r2SCAN+rVV10 run on C₁₂H₁₄Cl₂N₂Zn (C2/c) finished: principal component of the electric field gradient at the nitrogen site = -5.10 ×10²¹ V/m², N-site field-gradient asymmetry parameter = 0.51, unsigned quadrupole coupling constant (QCC) of N = 2.52 MHz, highest N NQR frequency = 2.21 MHz, principal component of the electric field gradient at the zinc site = -2.07 ×10²¹ V/m², Zn-site field-gradient asymmetry parameter = 0.68
r2SCAN run on Ti2ZnGa (Fm-3m) finished: E_form = -0.34 eV atom⁻¹
r2SCAN+rVV10 run on C₂H₆KN₄O₄P (Fdd2) finished: rigidity modulus = 14.7 GPa, E = 38.4 GPa, ν = 0.30, mass per unit volume = 2.08 g/cc, bulk modulus (K) = 31.7 GPa, universal anisotropy = 1.3
r2SCAN run on Lu1 Zn2 (Imma) finished: bare Drude plasma energy = 4.79 eV, smallest principal Drude plasma energy ħω_p = 4.28 eV, energy of the lowest plasmon mode = 14.19 eV, plasmonic figure of merit −ε′/ε″ at 633 nm = 0.75, solar absorptance at zero transmittance = 35 %, T_vis of a 10 nm film = 38 %
r2SCAN run on Cs1 F8 Li1 U1 (I-4) finished: bandgap (r2SCAN, SOC not included) = 3.14 eV
r2SCAN+rVV10 run on Sb1 Se5 Y6 (C2/m) finished: V/N = 24.6 Å^3/atom
r2SCAN+U run on MgNiSiO₄ olivine finished: stiffness coefficient c44 = 80.3 GPa, stiffness coefficient c55 = 83.6 GPa, stiffness coefficient c66 = 66.4 GPa
r2SCAN+rVV10 run on CdC12N2H10Br2 (P-1) finished: m_h* (DOS) = 4.3 m0, hole effective density of states (Nv) at room temperature = 2.2e+20 cm^-3, ΔE(VB1–VB2) = 0.00 eV
r2SCAN run on YCo2Zn10 (Fmmm) finished: d ln M/d ln V = 0.76, bulk modulus (K) = 105 GPa
r2SCAN run on Au4 Ga1 Hf1 (Cmmm) finished: unsigned quadrupole coupling constant (QCC) of Ga = 5.11 MHz, highest Ga NQR frequency = 2.70 MHz
r2SCAN run on Au8 Ca1 Sn2 (Immm) finished: volume-normalised absorption cross-section of a small spherical particle in water over 400–700 nm = 18 μm²/μm³, volume-normalised absorption cross-section of a small spherical particle in water over 700–1350 nm = 3.2 μm²/μm³
r2SCAN run on defect chalcopyrite HgGa₂Te₄ finished: bandgap (r2SCAN, SOC not included) = 1.17 eV
r2SCAN run on Al2 Fe9 Ta1 (P4/mmm) finished: unsigned quadrupole coupling constant (QCC) of Al = 0.415 MHz, highest Al NQR frequency = 0.125 MHz
r2SCAN run on Gd1 Os2 (P6₃/mmc) finished: reflectivity for light of wavelength 450 nm = 57 %, reflectivity for light of wavelength 550 nm = 60 %, reflectivity for light of wavelength 633 nm = 64 %, reflectivity for light of wavelength 650 nm = 64 %
r2SCAN run on TiV4Ru5 (P4/mmm) finished: 3d orbital population per Ti atom (occupied states) = 2.8, Ti 3d-band center vs. E_F (occupied states) = -2.97 eV, 3d orbital population per V atom (occupied states) = 3.8, V 3d-band center vs. E_F (occupied states) = -2.68 eV, 4d orbital population per Ru atom (occupied states) = 7.3, Ru 4d-band center vs. E_F (occupied states) = -3.49 eV
r2SCAN+rVV10 run on Bi2 K3 Pm1 Se6 (C2/m) finished: average Bader volume of K = 21.4 Å³, average Bader volume of Pm = 19.6 Å³, average Bader volume of Bi = 23.8 Å³, average Bader volume of Se = 38.1 Å³
r2SCAN+rVV10 shifted to the HSE06 gap run on RbLaHgTe3 (Cmcm) finished: refractive index n_a at 589 nm = 3.10, RI at 589 nm (along b) = 2.96, RI at 589 nm (along c) = 3.22
r2SCAN+rVV10 run on C₃H₆BiI₂NS₂ (C2/c) finished: 5p orbital population per I atom (occupied states) = 5.3, mean energy of the filled iodine 5p states measured from the valence band edge = -1.01 eV
r2SCAN run on Al8 Ca3 (Immm) finished: N(E_F) = 0.35 per eV per atom
r2SCAN run on Ti6In2H (Fm-3m) finished: CIELAB lightness = 79, a* = -1, b* = 6, CIELAB chroma C* = 6
r2SCAN+U run on Mn2 O24 P6 Sb1 Ti3 (R3) finished: average Bader volume of Mn = 11.5 Å³, average Bader volume of Ti = 7.4 Å³, average Bader volume of Sb = 16.0 Å³, average Bader volume of P = 2.8 Å³, average Bader volume of O = 15.4 Å³
r2SCAN run on Sr2Ni3RhSn4 (P-4m2) finished: principal component of the electric field gradient at the strontium site = 0.73 ×10²¹ V/m², Sr-site field-gradient asymmetry parameter = 0.65, unsigned quadrupole coupling constant (QCC) of Sr = 5.38 MHz, highest Sr NQR frequency = 0.865 MHz, principal component of the electric field gradient at the rhodium site = -0.27 ×10²¹ V/m², Rh-site field-gradient asymmetry parameter = 0.00
r2SCAN+U+rVV10 run on Br8 K3 Mn1 Tl3 (R-3m) finished: principal component of the electric field gradient at the potassium site = 1.16 ×10²¹ V/m², K-site field-gradient asymmetry parameter = 0.52, unsigned quadrupole coupling constant (QCC) of K = 1.69 MHz, highest K NQR frequency = 0.881 MHz, principal component of the electric field gradient at the thallium site = 6.34 ×10²¹ V/m², Tl-site field-gradient asymmetry parameter = 0.66
r2SCAN run on Au3 Cs2 Tl1 (Pmma) finished: CIELAB lightness = 74, a* = 0.00, b* = 1, CIELAB chroma C* = 1
r2SCAN run on B1 Cu2 S3 (Cmc2₁) finished: compression modulus = 104 GPa
r2SCAN run on C2 Ga2 Mn3 Nb1 (P3m1) (remark: metallic, and in good metals electrons carry most of the heat) finished: bulk-to-shear modulus ratio = 1.49, longitudinal speed of sound = 6.26 km s⁻¹, v_t = 3.73 km s⁻¹, mean sound velocity v_m = 4.13 km s⁻¹, T_Debye = 533 K, minimum phonon thermal conductivity = 1.4 W/m·K
HSE06 run on C₁₀H₁₀N₄OS (P-1) finished: computed electronic band gap = 3.11 eV
r2SCAN run on In1 Rh5 Zn4 (P4/mmm) finished: rigidity modulus = 83.9 GPa, E = 220 GPa, ν = 0.31, mass per unit volume = 10.6 g/cc, bulk modulus (K) = 191 GPa, universal anisotropy = 0.46
r2SCAN+rVV10 run on Ag1 Ga5 Te8 (P-42m) finished: mean net atomic charge of Ag from Bader analysis = 0.09 e, mean net atomic charge of Ga from Bader analysis = 0.68 e, mean net atomic charge of Te from Bader analysis = -0.44 e
r2SCAN run on Ca2LuTaO6 (P21/c) finished: E_form = -3.48 eV atom⁻¹
r2SCAN run on EuGeN2 (I-42d) finished: hole effective density of states (Nv) at room temperature = 9.6e+20 cm^-3, splitting between the top valence band and the next same-spin band = 0.00 eV, magnitude of the VBM offset between spin channels = 2.58 eV
r2SCAN run on Mn3 P1 (I-4) (remark: metallic, and in good metals electrons carry most of the heat) finished: bulk-to-shear modulus ratio = 1.24, longitudinal speed of sound = 5.10 km s⁻¹, v_t = 3.18 km s⁻¹, mean sound velocity v_m = 3.50 km s⁻¹, T_Debye = 442 K, minimum phonon thermal conductivity = 1.1 W/m·K